## gaseous MoCl5(thf)⁺, singlet, cation of: pentachloro(tetrahydrofuran)molybdenum
ωB97X-D3(BJ) results
Hirshfeld charge q(Mo): 0.78 e
lowest Cl Hirshfeld atomic charge: -0.04 e
most positive chlorine Hirshfeld atomic charge: 0.05 e
HPA charge on the THF ligand: 0.32 e

## gaseous Mo(vtms)(CO)5⁺, doublet, cation of: pentacarbonyl(vinyltrimethylsilane)molybdenum
ωB97X-D3(BJ) results
Hirshfeld charge q(Mo): 0.35 e
Hirshfeld charge on the vinyltrimethylsilane ligand: 0.18 e
lowest net charge of one carbonyl ligand from Hirshfeld population analysis: 0.05 e
max. signed Hirshfeld charge on one CO ligand: 0.12 e
Hirshfeld spin population on the Mo atom: 0.69
Hirshfeld spin population on the vinyltrimethylsilane ligand: 0.04

## gaseous MoCl5(OSiMe3)⁺, doublet, cation of: pentachloro(trimethylsiloxo)molybdenum
ωB97X-D3(BJ) results
remark: the ion is at best metastable
Hirshfeld charge q(Mo): 0.81 e
lowest Cl Hirshfeld atomic charge: -0.05 e
most positive chlorine Hirshfeld atomic charge: 0.02 e
q_Hirshfeld(OSiMe3): 0.27 e
Hirshfeld spin population on the Mo atom: 0.00
lowest Hirshfeld spin population among the chlorine atoms: 0.00